harmonic transition-state theory on RPBE//rev-vdW-DF2 run on the reaction CHCO* → CH* + CO* on Pt(111) finished: log10 of the forward rate constant in s⁻¹ (200 °C) = 5.9, log10 of the forward rate constant in s⁻¹ (300 °C) = 7.3, log10 of the forward rate constant in s⁻¹ (400 °C) = 8.2, log10 of the backward rate constant in s⁻¹ (300 °C, per site at unit coverages) = -1.6
PBE0-D3(BJ)//ωB97X-D3(BJ) run on gaseous GeCl3(NMe2), name: trichloro(dimethylamino)germane (remark: not checked against measurements) finished: vertical ionization energy = 9.02 eV, adiabatic ionization energy = 8.32 eV, adiabatic electron affinity = 1.43 eV, anion vertical detachment energy = 3.03 eV
r2SCAN-D4//ωB97X-D3(BJ) run on the gas-phase dissociative ionization e⁻ + MoOF3 → MoOF2 + F⁺ + 2 e⁻ (remark: not checked against measurements) finished: thermochemical threshold energy at 0 K = 22.38 eV
ωB97X-D3(BJ) run on gaseous ZrH3Cl⁺, doublet, rearranged, cation of: chlorotrihydridozirconium finished: highest Hirshfeld spin population on one H atom = 0.04, Hirshfeld spin population on the Cl atom = 0.01
transition-state theory on r2SCAN+rVV10 (no better than guessing on published processes) run on clean (0001) surface of ruthenium in comparison with amorphous SiO₂ bearing 4.1 OH per square nanometer, initial uptake of RuO4 after the inhibitor (dimethylamino)trimethylsilane (100 Pa; a layer with a one-molecule gap in each cell wherever it stays), precursor pressure of 10 Pa (remark: this method missed its lab check on sticking probabilities; first steps on ideal surfaces, not a film's selectivity; one patch of a glass that a learned potential made; the slab has a lower form; this approach missed its lab check on selectivity; uptake on Ru(0001) may be too high; uptake on SiO2 may be too high) finished: log10 of the uptake rate on Ru(0001) over that on SiO2 (150 °C) = 13.8, log10 of the uptake rate on Ru(0001) over that on SiO2 (250 °C) = 11.9
r2SCAN + SOC run on Pt₈In₂As in P4/mmm, r2SCAN-optimized geometry finished: ballistic conductance per area (across the (001) plane) = 0.211 ×10¹⁵ S/m², ballistic conductance per area (across the (100) plane) = 0.309 ×10¹⁵ S/m², ballistic conductance per area (across the (110) plane) = 0.318 ×10¹⁵ S/m², ballistic conductance per area (across the (101) plane) = 0.301 ×10¹⁵ S/m², ballistic conductance per area (across the (111) plane) = 0.312 ×10¹⁵ S/m²
B2GP-PLYP-D3(BJ)//ωB97X-D3(BJ) run on gas-phase ion-pair formation e⁻ + RuCpH(CO) → RuCp(CO)⁺ + H⁻ + e⁻ (remark: not checked against measurements) finished: thermochemical threshold energy at 0 K = 8.88 eV
PBEsol (partly with r2SCAN force constants) + T-matrix and Boltzmann transport run on diamond (C), vanadium on a lattice site, defect charge +1, V in a relaxed off-site position, scattering by free carriers excluded (remark: the same calculation in r2SCAN missed its lab check on dopants that give free carriers; rough, as it's largely extrapolated to long waves; from a small supercell, whose images affect the defect strongly) finished: lattice thermal conductivity at 300 K (1e21 defects/cm³) = 192 W/(m K)